First-principles data

Task: estimate the rev-vdW-DF2 result for SiI2CH3 adsorbed on the Si/Ti-terminated Ti5Si3(0001) surface (remark: the program warned about an electronic state).
Answer: smallest bond length between Si of the adsorbate and Ti of the surface 2.56 angstrom, smallest bond length between I of the adsorbate and Ti of the surface 2.91 angstrom, longest C-H bond length in the adsorbate 1.12 angstrom, length of the C–Si bond in the adsorbed state 1.91 angstrom and length of the Si–I bond in the adsorbed state 2.61 angstrom